Calculated properties

| Compound | Symmetry | Method | Remark | Computed onset–gap separation (E_onset − E_gap) [eV] | Photon energy at which the direct absorption coefficient reaches 10 μm⁻¹ [eV] | Coefficient of direct absorption for 589 nm light [per μm] | η_max of an ideal 0.5 μm thick solar cell (direct transitions only) [%] |
|---|---|---|---|---|---|---|---|
| CsWCl6 | C2/c | r2SCAN+U+rVV10 shifted to the HSE06 gap | - | 0.19 | 2.62 | 0.35 | 16.1 |
| CsGeHoSe3 | P2_1/m | r2SCAN+rVV10 shifted to the HSE06 gap | 4f levels left out | 0.15 | 2.31 | 2.3 | 25.1 |
| RuNb3(PO4)6 | R3 | r2SCAN shifted to the HSE06 gap | - | 0.03 | 2.78 | 0.00 | 15.9 |
| CrOS6Y4 | Pmn2_1 | r2SCAN shifted to the HSE06 gap | - | 0.21 | 3.65 | 0.00 | 8.0 |
| Ge2I2Se | R-3m | r2SCAN+rVV10 shifted to the HSE06 gap | - | 0.29 | 2.06 | 14 | 24.7 |
| Ba5Bi2O2 | C2/m | r2SCAN shifted to the HSE06 gap+SOC | - | 0.07 | 1.66 | 26 | 31.0 |
| Ba4S11Sb2Si | Cmc2_1 | r2SCAN+rVV10 shifted to the HSE06 gap | - | 0.23 | 3.09 | 0.00 | 9.3 |
| As2Ge3P | C2/m | r2SCAN+rVV10 shifted to the HSE06 gap | - | 0.31 | 2.16 | 8.5 | 26.9 |
| PtGe3P2 | P1 | r2SCAN shifted to the HSE06 gap | - | 0.54 | 1.54 | 34 | 8.1 |
| tantalum niobium sulfide Ta3NbS6 | P6_322 | r2SCAN shifted to the HSE06 gap | - | 0.37 | 1.38 | 41 | 9.2 |
| calcium gold tin sulfide CaAu2SnS4 | I222 | r2SCAN+rVV10 shifted to the HSE06 gap | - | 1.04 | 3.18 | 0.00 | 4.9 |
| intermetallic LiCaBi | P-62m | r2SCAN shifted to the HSE06 gap+SOC | - | 0.53 | 1.91 | 20 | 17.3 |
| Tl3NdY2Se6 | C2/m | r2SCAN+rVV10 shifted to the HSE06 gap | 4f levels left out | 1.05 | 3.45 | 0.00 | 4.5 |
| F3ORu | P2_12_12_1 | r2SCAN shifted to the HSE06 gap | - | 0.09 | 2.63 | 0.00 | 13.2 |
| lanthanum hafnium selenide La2HfSe5 | Pnma | r2SCAN shifted to the HSE06 gap | - | 0.57 | 2.65 | 1.8 | 16.7 |
| S2Te | Pbcn | r2SCAN+rVV10 shifted to the HSE06 gap | - | 0.22 | 2.59 | 0.76 | 18.3 |
| TiVO4 | P21/c | r2SCAN+U shifted to the HSE06 gap | - | 0.13 | 3.67 | 0.00 | 13.0 |
| CeFe2GeO6 | C2/m | r2SCAN+U shifted to the HSE06 gap | - | 0.13 | 3.48 | 0.19 | 16.3 |
| cesium barium phosphide CsBaP3 | C2/m | r2SCAN+rVV10 shifted to the HSE06 gap | - | 0.19 | 2.21 | 5.7 | 27.2 |
| lanthanum cerium molybdenum oxide LaCeMo2O8 | I-4 | r2SCAN+U shifted to the HSE06 gap | - | 0.21 | 4.92 | 3.1 | 22.1 |
| Mn5O24P6Ti | P1 | r2SCAN+U shifted to the HSE06 gap | - | 0.14 | 2.27 | 3.6 | 20.2 |
| Bi2OS2 | Ibam | r2SCAN shifted to the HSE06 gap+SOC | - | 0.29 | 1.98 | 16 | 22.2 |
| Cr3MnO24P6 | P1 | r2SCAN+U shifted to the HSE06 gap | - | 0.01 | 1.18 | 32 | 33.0 |
| O7P2Yb2 | C2/m | r2SCAN shifted to the HSE06 gap | - | 0.21 | 3.85 | 0.00 | 12.0 |